Calculated properties

Q: What does r²SCAN ΔSCF on r²SCAN+rVV10 geometries give for a C atom (in C6H16HfN2; bonded to 3 H and C; one of 2 alike) of the adsorbed product of the step O-H* + O-Hf(NEtMe)3* → (O)2Hf(NEtMe)2* + HNEtMe (earlier: Hf(NEtMe)4 binds at O-H and loses NEtMe as HNEtMe) on Si(100)-(2×1), with one OH and one H on each dimer, and every OH on the same side of the row (coverage 0.85 per nm²) (remark: not checked against measurements; the product may have lower forms)?
A: The C 1s BE shift referenced to C attached to 3 H and one C in TEMAHf vapor is -0.71 eV, the initial-state part of the C 1s shift (relative to C bonded to 3 H and C in gaseous Hf(NEtMe)4) is 0.34 eV and the final-state (screening) part of the C 1s shift (relative to C bonded to 3 H and C in gaseous Hf(NEtMe)4) is -1.05 eV.

Q: What does LC-ωPBE give for a Si dangling bond (backed by two O and one Si) near the interface of SiO2 on Si(001) (model 2) (0.9 Å into the amorphous SiO2 from interface 1, total charge 0, reaction: Si• + HCl → Si-Cl + H) (remark: one path at one site in one model; not checked against measurements)?
A: The initial-state energy relative to the isolated neutral dangling bond and gas-phase HCl is 0.06 eV, the relative energy of the final state (zero: separated neutral dangling bond and HCl gas molecule) is 0.18 eV and the energy of the separated products relative to the separated reactants is 0.15 eV.

Q: What does LDA give for Co_Si substitution at the Σ11 (113)[11̄0] STGB in CaF2-type CoSi₂ (1.07 solute atoms per nm²) (remark: the functionals differ on the solute's moment)?
A: The Co impurity moment is 0.00 μ_B.

Q: What does ωB97X-D3(BJ) give for gaseous TiCl3(OH)⁺ (doublet, cation of: trichloro(hydroxo)titanium)?
A: The zero-point energy is 0.463 eV, the minimum harmonic frequency ω_min is 82 cm^-1 and the largest harmonic wavenumber is 3829 cm^-1.

Task: estimate the HSE06 result for H_i near the SiO₂/4H-SiC(11̄00) interface (0.1 Å into the 4H-SiC from interface 1, bonded to 1 O at charge +1, bonded to 1 O at charge -1) (remark: one site in one model; the H stays a proton, with its electrons on the stack's own atoms; its depth differs with its charge; this method missed its lab check).
Answer: thermodynamic transition level ε(0/-1) relative to the 4H-SiC valence band maximum 2.33 eV, 0/-1 ionization level below the CBM of 4H-SiC 0.80 eV, (0/-1) charge transition level above the VBM of amorphous SiO₂ 4.48 eV and E_C − E_t (0/-1, a-SiO₂) 2.99 eV

Q: What does r²SCAN on r²SCAN+rVV10 geometries give for a surface Si atom (bonded to 2 Si and 3 Ti, and to O of the adsorbate; level with the adsorbate-free surface's top heavy atom) beside intact adsorbed acetone on bare TiSi₂ (001) substrate (C54 phase) (coverage 0.64 per nm²) (remark: the thin slab distorts; the surface is metastable, as it has a lower form)?
A: The Bader charge on Si in the ground state is 0.17 e and the final-state Bader charge of Si, including the core-hole charge is -0.35 e.

Q: What does r²SCAN+rVV10 give for a free-standing Hf₀.₅Zr₀.₅O₂ slab (parent phase: polar orthorhombic Pca21, orientation: (011), cation layers: 8) (polar axis c, Hf and Zr in alternate planes, with 1 HF taken up on each face per 37 Å² cell) (remark: not checked against measurements; it may have no barrier to the lower form; only metastable)?
A: The polar displacement ratio u_mid/u_bulk (mid-film component along u_bulk) is 63 %, the in-plane polar displacement of cations relative to anions at the film centre (magnitude) is 0.193 Å and the out-of-plane cation displacement relative to the anions at the slab centre (towards the positive face) is 0.067 Å.

Task: estimate the r²SCAN+rVV10 result for the reaction Si-H + H2O → Si-OH + H2 of one molecule with one Si-H bond in hydrogenated amorphous silicon carbonitride (a-SiCN:H, 39 at.% H, Si₃₆N₂₂C₂₈H₅₄ cell) (at one 1.5 Å bond picked as typical, with the attacked Si bonded to 1 H, 1 N and 2 C, and the leaving H to 1 Si) (remark: this method missed its lab check on reaction energies; the glass is a bond-switching model).
Answer: energy of reaction (referenced to the free gas and pristine glass, with the byproduct desorbed to the gas phase, negative when favorable) -1.11 eV

Q: What does HSE06 give for iron at the gallium position (FeGa) in wurtzite gallium nitride [#186] (charge -1, spin 2, about Cs symmetry, nucleus: Fe with 4 N at 2.03 to 2.06 Å, part of the defect and with the most spin)?
A: The site spin magnetisation (Voronoi-cell integration) is 3.642 electrons, the local s-channel spin population (PAW-sphere projection) is 0.022 electrons, the p-orbital spin population in the atom's PAW sphere is 0.065 electrons and the d-orbital spin population in the atom's PAW sphere is 3.444 electrons.

Q: What does r²SCAN-D4//ωB97X-D3(BJ) give for the gas-phase DEA channel Mo(CO)₂(PF₃) + e⁻ → Mo(CO)₂⁻ + PF₃ (remark: not checked against measurements)?
A: The minimum energy thermochemically required for the reaction at 0 K is 1.14 eV.

Q: What does RPBE give for diffusion of the Al self-interstitial along the coincidence interface of RuAl(110) with Ti-terminated TiN(111) (matched at 13:21 surface cells, rotated by 11.3°, TiN strained by 1.7% and -1.2%) (remark: the same calculation in r2SCAN missed its lab check; an idealized interface; the defect's lowest form includes an antisite, and might come apart)?
A: The defect segregation energy with respect to bulk RuAl (negative = bound) is -1.67 eV.

Q: What does PBEsol on HSE06 geometries give for N on O's site in HfO2 [Pca21] (charge 0, spin 1/2, on the O site with 3 Hf at a mean 2.10 Å, about C1 symmetry, nucleus: Hf with 1 N at 2.10 Å and 6 O at 2.11 to 2.24 Å, 2.1 Å from the atom with the most spin) (remark: the electron may be partly the host's own)?
A: The site spin magnetisation (Voronoi-cell integration) is -0.001 electrons.

Task: estimate the r2SCAN result for an O atom (bonded to 1 In and 2 Ga; to 1 In, 2 Ga and 1 Zn without the defect; 2.24 Å from the defect) at an O vacancy holding one H (charge -1; as H on metal; the missing O was bonded to 2 In, 1 Ga and 1 Zn; nearest metals In at 2.0 Å, Zn at 2.0 Å, Ga at 2.5 Å, In at 2.6 Å and Zn at 3.1 Å) in amorphous multicomponent oxide with In, Ga and Zn cations in a mole ratio of 1:3:6 (remark: not checked against measurements; a learned potential made the glass; the structure isn't a minimum in HSE06; metals trap two of the electrons, and in HSE06 such forms are almost never as stable as charge +1; includes a lasting rearrangement of the glass; without the cell's charged background, about 0.2 eV higher per unit of positive charge; with the core hole its sign may differ).
Answer: initial-state ΔBE(O 1s) vs. the O mean in the defect-free film 0.11 eV and ΔE_B(O 1s, initial state) with respect to the same site in the defect-free cell 0.22 eV

Q: What does rev-vdW-DF2//r²SCAN+rVV10 give for AlN(10-10), with one NH2 on each top Al and one H on each top N, after adsorbing 6.5 HF per nm² (0.93 nm² cell)?
A: The vacuum level offset between the modified and unmodified surfaces (modified minus unmodified), referenced to the bulk-like region of the slab is -0.01 eV.

Q: What does ωB97M-V/SMD//B3LYP-D4 give for Zn–O scission by OH⁻(aq) in a cluster model of In, Ga, Zn or Sn oxide such as IGZO or ITO (Zn(OH)(H₂O)₂–OZn(OH)(H₂O)₂) (3 further explicit waters, etchant at 1 mol/L, hydrolysis) (remark: this method missed its lab check; the change with temperature is unreliable; the metal has fewer neighbors than in many solids, so may react far more easily than its film; the metal may hold too few waters; ωB97M-V's barriers on metals are below measured ones; forms with a further bridge, which can be much lower, were left out)?
A: The Gibbs energy of activation at 80 °C taken as the largest increase from the reactants or any preceding minimum is 42.3 kJ mol⁻¹ and the log10(k_Eyring/s⁻¹) per bond at 80 °C with 1 mol/L etchant is 6.6.

Task: estimate the ωB97M-V/SMD//B3LYP-D4 result for the aqueous cleavage of the Ge-Si bond of Ge(SiH3)(OH)2-SiH3 (a cluster model of SiGe) by NH3 (3 further explicit waters, etchant at 1 mol/L, direct path with no adduct) (remark: this method missed its lab check).
Answer: ΔG of the reactant complex vs. separated reactants (25 °C) 20.4 kJ mol⁻¹, ΔG of the intermediate vs. separated reactants (bond broken, new group bound to the center, 25 °C) 137.8 kJ mol⁻¹, G_rel of the 2nd TS (H transfer, 25 °C, reference: reactants at infinite separation) 141.0 kJ mol⁻¹ and Gibbs energy ΔG of the post-reactive complex relative to the reactants at infinite separation (25 °C) 18.5 kJ mol⁻¹